Calculated properties

* CuCr2O4 [Fd-3m], neutral O interstitial, 28-atom cell, from the pure elements: SOGGA (remark: doubtful: it includes the strain energy of another functional's geometry) defect formation energy 1.74 eV
* AsGa5InSb5 [P3m1], neutral Sb monovacancy (V_{Sb}) (site 5 of 5), 36-atom simulation cell, with respect to the elemental phases: PET-OMat-S (machine-learned potential) defect formation energy 1.23 eV
* La2Pt4Al3Si (lanthanum platinum aluminum silicide) [P-4m2], neutral La monovacancy (V_{La}), 30-atom simulation cell, with respect to the elemental phases: PBEsol defect formation energy 4.34 eV
* Sr4Mg3 intermetallic [P6/mmm], neutral Sr monovacancy (V_{Sr}) (8-fold site), 42-atom simulation cell, Mg-rich chemical potentials: HSE06 (remark: doubtful: it includes the strain energy of another functional's geometry) defect formation energy 0.58 eV